| Compound | System | Method | d(Cd–Se) for the bond to the leaving group [Å] |
|---|---|---|---|
| intermediate in the aqueous oxidation of the Cd-Se bond of Cd(OH)(H2O)2-SeH (a cluster model of CdSe) by H2O2 | 3 further explicit waters, etchant at 1 mol/L, multistep oxidation; at this point: with the bond whole and a new group other than water on the metal | B3LYP-D4/C-PCM | 2.576 |